Calculated properties

Calculations on Ge5Si9 (R3m, no. 160) with Tersoff (force field) yield a bulk elastic modulus of 89 GPa.

Calculations on SnPbS2 (R-3m, no. 166) with DFT (PBE) yield a bulk elastic modulus of 51 GPa.

With DFT (PBE), we obtain for rocksalt silicon carbide a bulk elastic modulus of 243 GPa. Experimentally, SiC (B3, F-43m) has a bulk modulus of 211 GPa (derived from elastic constants).

Calculations on wurtzite cadmium oxide with DFT (PBE) yield a bulk elastic modulus of 92 GPa. In experiments on CdO (Fm-3m), the bulk modulus is 140 GPa.